{"compound": "adsorbed H₂O on Mo(321)", "method": "optB88-vdW//rev-vdW-DF2", "remark": "the same calculation in rev-vdW-DF2 missed its lab check", "ΔE_ads (negative for stable adsorption) [eV]": -0.85}
{"compound": "free-standing (001) slab of polar orthorhombic (Pca21) ZrO₂ with 8 cation layers", "system": "[001] polar axis, fluorine replacing oxygen 2 for 1, 2 O replaced per 27 Å² on each face, face polarity from the unrelaxed cut", "method": "LDA on r2SCAN+rVV10 geometries", "remark": "not checked against measurements; the film left that phase as it relaxed, and what it became depends on the search; rough, as the bare film leaves this phase", "E(products) − E(reactants) per O replaced by 2 F when the clean slab reacts with HF and liberates H₂O [eV]": -2.883}
{"compound": "a-InGaZnO₄ obtained at a quenching rate of 270 K ps⁻¹", "system": "In atom (bonded to 5 O at 2.05 to 2.22 Å), defect-free, melt-quenched sample 2", "method": "r2SCAN with semicore states", "remark": "such values missed their lab check, which had only other elements; a learned potential made the glass; the sign means little, as η is near 1", "¹¹⁵In quadrupole coupling C_Q (eQV_zz/h) [MHz]": 265}
{"compound": "diamond cubic Si", "space_group": "Fd-3m", "system": "vacancy of Si next to interstitial O, charge +1, spin 1/2, about C2v symmetry, nucleus: Si with 4 Si at 2.33 to 2.38 Å, 2.33 Å from the atom with the most spin, mean of 2 alike", "method": "DD-PBE0 on HSE06 geometries", "integrated spin magnetization in the atom's Voronoi volume [electrons]": 0.005}